Formula & Case & Functional & Remark & Net spin on all the O atoms [electrons] & Net spin on all the P atoms [electrons] & Net spin on all the Si atoms [electrons] \\
\hline
α-quartz SiO$_{2}$ & P-P pair (P$_{\mathrm{Si}}$–P$_{\mathrm{Si}}$), defect charge +1, electron spin 1/2, point symmetry ~C1 & PBEsol on HSE06 geometries & this charge is never the stable one & 0.47 & 0.52 & 0.01 \\